[RPBE//rev-vdW-DF2] NH3 adsorbed on Mo(110) precovered with 2.3 (Cp) per nm², 1.75 nm² cell (remark: the same calculation in rev-vdW-DF2 missed its lab check on clean surfaces): adsorption energy E_ads (negative = bound) = -0.14 eV
[ωB97M-V//r2SCAN+rVV10] Ti(NMe2)4 adsorbed on Si(100)-(2×1), with one F on each dimer atom, non-dissociative adsorption, θ = 0.85 nm⁻² (remark: not checked against measurements; partly dissociated, with a bond stretched by over 18%; at best metastable, as a reacted form is lower in r2SCAN+rVV10): adsorption energy (negative if bound) = -1.42 eV
[RPA+rSE@PBEsol//r2SCAN+rVV10] aniline adsorbed on chlorinated monoclinic HfO2(-111), with 2.3 terminal Cl and 6.9 bridging Cl per nm², coverage 0.76 per nm², intact (remark: not checked against measurements): adsorption energy (negative if bound) = -0.72 eV
[ωB97M-V//r2SCAN+rVV10] benzene adsorbed on amorphous Al2O3 with 7.2 OH per nm², non-dissociative adsorption, θ = 0.90 nm⁻² (remark: not checked against measurements; one small patch, and a learned potential made the glass; the surface is metastable, as it has a lower form): adsorption energy (negative if bound) = -0.71 eV
[RPBE-D3//r2SCAN+rVV10] iPrOH adsorbed on amorphous SiO2 with 4.1 F per nm², non-dissociative adsorption, θ = 0.69 nm⁻² (remark: not checked against measurements; one small patch, and a learned potential made the glass; the surface is metastable, as it has a lower form): adsorption energy (negative if bound) = -0.48 eV
[r2SCAN+rVV10//rev-vdW-DF2] Al(CH₂CHCH₂)I₂ on Al/Ni-terminated NiAl(110) (remark: the same calculation in rev-vdW-DF2 missed its lab check; a bond is so stretched that an adsorbate may be little more than its pieces; some starts fell apart, so it may be short-lived): adsorption energy E_ads (negative = bound) = -2.59 eV, formation energy referenced to solid Al and gas-phase CH₄, HI and H₂ = -0.85 eV
[rev-vdW-DF2] trimethyl(pyrrolidino)silane adsorbed on bare Ru(0001), non-dissociative adsorption, θ = 0.99 nm⁻² (remark: the same calculation in r2SCAN+rVV10 missed its lab check): adsorption energy (negative if bound) = -1.20 eV
[rev-vdW-DF2] Zn(iPr)2 adsorbed on bare Cu(111), coverage 0.67 per nm², intact (remark: the same calculation in r2SCAN+rVV10 missed its lab check; at best metastable, as a reacted form is lower in r2SCAN+rVV10): adsorption energy (negative if bound) = -1.05 eV
[vdW-DF2] WCl₆/RuAl(110) adsorption system with a bare substrate, non-dissociative adsorption, θ = 1.00 nm⁻² (remark: the same calculation in r2SCAN+rVV10 missed its lab check; at best metastable, as a reacted form is lower in r2SCAN+rVV10): adsorption energy (negative if bound) = -1.99 eV
[r2SCAN+rVV10] HCl on Ge(100)-(2×1) with each dimer atom capped by a single H, non-dissociative adsorption, θ = 0.78 nm⁻² (remark: not checked against measurements): adsorption energy (negative if bound) = -0.20 eV
[ωB97M-V//r2SCAN+rVV10] HCl on β-Si₃N₄(0001) terminated by 6.0 Si-H plus 6.0 NH per nm², non-dissociative adsorption, θ = 0.67 nm⁻² (remark: not checked against measurements): adsorption energy (negative if bound) = -0.27 eV
[rev-vdW-DF2] MeNH2 adsorbed on bare TiN(100), non-dissociative adsorption, θ = 0.86 nm⁻² (remark: the same calculation in r2SCAN+rVV10 missed its lab check; the program warned about an electronic state): adsorption energy (negative if bound) = -1.02 eV